| Formula | Space group | Functional | Remark | ΔH_mix relative to Sc₂S₃ (P3̄m1) and Y₂S₃ (P3̄m1) [meV atom⁻¹] |
|---|---|---|---|---|
| S6 Sc1 Y3 | Cm | DFT (LDA) | doubtful: it includes the strain energy of another functional's geometry | 12.57 |